Calculated properties

compound  functional  remark  reaction energy (each species adsorbed separately) [eV]
splitting of SiHN(CH₃)₂* into co-products N(CH₃)₂* and SiH* on the (321) face of molybdenum  optB88-vdW//rev-vdW-DF2  not checked against measurements  -0.77
splitting of CHCNC* into co-products CHC* and CN* on the (10-15) face of ruthenium  RPBE//rev-vdW-DF2  not checked against measurements  -1.85